First-principles data

crystal, system, method, bond length from Nb to the ligand's carboxyl O [Å], bond length from Nb to oxo [Å], shortest bond length from Nb to hydroxide [Å], longest bond length from Nb to hydroxide [Å], bond length from Nb to water [Å]
[NbO(C₂H₃O₂)(OH)₃(H₂O)]⁻ in aqueous solution, "distorted octahedral, singlet, ligand bound by 1 carboxyl O; ligand, in any protonation state: acetate", B3LYP-D4/C-PCM with no outer waters, 2.164, 1.748, 1.973, 1.989, 2.469